Calculated properties

According to PBEsol, a MoWTa(100) slab [I4mm, No. 107] (4.8 Å thick) has a surface energy σ of 3.86 J m⁻².
At the PBE level, a Ta₂ZrC₃(101̄0) slab [P3̄m1, No. 164] (5.5 Å thick) (remark: doubtful: it includes the strain energy of another functional's geometry) shows a surface energy σ of 3.75 J m⁻².
According to BLYP, the (110) face of lithium (Li) [Im3̄m, No. 229] (14.6 Å thick) has a surface energy σ of 0.33 J m⁻².
At the PBE level, the (110) surface of rock-salt PbTe [Fm-3m] (13.9 Å film) shows a surface energy σ of 0.24 J m⁻².
According to PET-OMat-S (machine-learned potential), a ScLa₃(100) slab [Imm2, No. 44] (7.2 Å thick) has a surface energy σ of 0.72 J m⁻².
At the PBE level, an In₂TeSe(110) slab [P4/mmm, No. 123] (6.1 Å thick) shows a surface energy σ of 0.09 J m⁻².
At the PET-OMAD-S (machine-learned potential) level, the (111) face of lanthanum hexaboride (LaB₆) [Pm3̄m, No. 221] (4.8 Å thick) shows a surface energy σ of 1.58 J m⁻².
According to PET-MAD-S 1.6 (machine-learned potential), a PbMg(112̄0) slab [R3̄m, No. 166] (8.9 Å thick) has a surface energy σ of 0.52 J m⁻².
At the EAM (force field) level, an Al₂Mg(0001) slab [P3̄m1, No. 164] (14.3 Å thick) shows a surface energy σ of 0.62 J m⁻².
In the lab, TiO2 (rutile, P42/mnm) shows a mean surface energy of 2.2 J/m² (calorimetry). According to PBEsol, a titanium dioxide-B(001) slab (12.5 Å thick) has a surface energy σ of 0.55 J m⁻².
At the LDA level, a Pd₂CaAs₂(100) slab [I4/mmm, No. 139] (8.6 Å thick) (remark: doubtful: it includes the strain energy of another functional's geometry) shows a surface energy σ of 1.00 J m⁻².
At the PBE level, a rocksalt titanium nitride(110) slab [Fm3̄m, No. 225] (5.9 Å thick) (remark: doubtful: it includes the strain energy of another functional's geometry) shows a surface energy σ of 2.74 J m⁻².